First-principles data

| compound | space group | theory | remark | electron effective mass [m_e] |
|---|---|---|---|---|
| V2Se3SH2 | Cm, no. 8 | rev-vdW-DF2 | doubtful | 0.87 |